Computed values

[GW (G0W0 from r2SCAN)] tetragonal Ca2GeSiN4 (I-4, No. 82): theoretical direct band gap = 5.40 eV, QP weight at the VBM = 0.78, quasiparticle renormalization factor Z at the CBM = 0.82, bandgap calculated with spin–orbit coupling (SOC) = 5.40 eV, theoretical minimum direct band gap with spin-orbit coupling = 5.40 eV
[r2SCAN+U] Fe3O2F4 (Pm): theoretical direct band gap = 1.29 eV
[hybrid DFT (HSE06)] rhombohedral Ca2PBr (R-3m, No. 166): theoretical direct band gap = 2.65 eV, bandgap calculated with spin–orbit coupling (SOC) = 2.28 eV
[hybrid DFT (HSE06)] Rb2Sc2NpSe6 (C2/m): theoretical direct band gap = 2.41 eV
[DFT (r2SCAN)] orthorhombic Bi2SnO5 (Pnma, No. 62): theoretical direct band gap = 2.36 eV, bandgap calculated with spin–orbit coupling (SOC) = 1.60 eV
[hybrid DFT (HSE06)] Cs3TlTh2Te6 (C2/m): theoretical direct band gap = 1.57 eV, bandgap calculated with spin–orbit coupling (SOC) = 1.24 eV, theoretical minimum direct band gap with spin-orbit coupling = 1.46 eV
[hybrid DFT (HSE06)] monoclinic KNaCoCl4 (P21/m, No. 11): theoretical direct band gap = 4.75 eV
[hybrid DFT (HSE06)] orthorhombic PaFeH5 (Immm, No. 71): theoretical direct band gap = 0.50 eV
[hybrid DFT (HSE06)] C14H20MnN2O10 (P-1): theoretical direct band gap = 3.91 eV
[hybrid DFT (HSE06)] cubic LiEu2(CN2)I3 (Fd-3m, No. 227): theoretical direct band gap = 3.28 eV, bandgap calculated with spin–orbit coupling (SOC) = 2.98 eV
[hybrid DFT (HSE06)] triclinic C10H7ClN4 (P-1, No. 2): theoretical direct band gap = 3.53 eV, bandgap calculated with spin–orbit coupling (SOC) = 3.52 eV
[hybrid DFT (HSE06)] Mg3ZnCl8 (R-3m): theoretical direct band gap = 5.92 eV, bandgap calculated with spin–orbit coupling (SOC) = 5.92 eV
[hybrid DFT (HSE06)] cubic K2LiLuCl6 (Fm-3m, No. 225): theoretical direct band gap = 6.53 eV, bandgap calculated with spin–orbit coupling (SOC) = 6.44 eV
[hybrid DFT (HSE06)] BaTeCl6 (C2/m): theoretical direct band gap = 2.80 eV, bandgap calculated with spin–orbit coupling (SOC) = 2.41 eV, theoretical minimum direct band gap with spin-orbit coupling = 2.41 eV
[hybrid DFT (HSE06)] monoclinic Cd3In2F8 (C2/m, No. 12): theoretical direct band gap = 2.69 eV, bandgap calculated with spin–orbit coupling (SOC) = 2.49 eV
[hybrid DFT (HSE06)] cubic Yb4Mg4Fe3H22 (P-43m, No. 215): theoretical direct band gap = 1.92 eV, bandgap calculated with spin–orbit coupling (SOC) = 1.35 eV, theoretical minimum direct band gap with spin-orbit coupling = 1.35 eV
[hybrid DFT (HSE06)] orthorhombic Li2AgSnF8 (Cmmm, No. 65): theoretical direct band gap = 3.08 eV, bandgap calculated with spin–orbit coupling (SOC) = 3.04 eV
[hybrid DFT (HSE06)] monoclinic Sr2ZnAsN (P21/m, No. 11): theoretical direct band gap = 1.54 eV, bandgap calculated with spin–orbit coupling (SOC) = 1.51 eV
[hybrid DFT (HSE06)] monoclinic Ga3AsTe3 (Cm, No. 8): theoretical direct band gap = 0.40 eV, bandgap calculated with spin–orbit coupling (SOC) = 0.31 eV, theoretical minimum direct band gap with spin-orbit coupling = 0.31 eV
[hybrid DFT (HSE06)] rhombohedral SnSbAsSe (R3m, No. 160): theoretical direct band gap = 1.95 eV, bandgap calculated with spin–orbit coupling (SOC) = 1.25 eV, theoretical minimum direct band gap with spin-orbit coupling = 1.84 eV
[hybrid DFT (HSE06)] orthorhombic MnScInSe3 (Cmcm, No. 63): theoretical direct band gap = 1.87 eV
[hybrid DFT (HSE06)] La2AgS4 (P21/c): theoretical direct band gap = 2.81 eV, bandgap calculated with spin–orbit coupling (SOC) = 2.68 eV
[hybrid DFT (HSE06)] orthorhombic C2H7N4NaO2 (Pnma, No. 62): theoretical direct band gap = 6.36 eV, bandgap calculated with spin–orbit coupling (SOC) = 6.36 eV
[hybrid DFT (HSE06)] monoclinic strontium hexahydroxocuprate(II) (P21/c, No. 14): theoretical direct band gap = 4.42 eV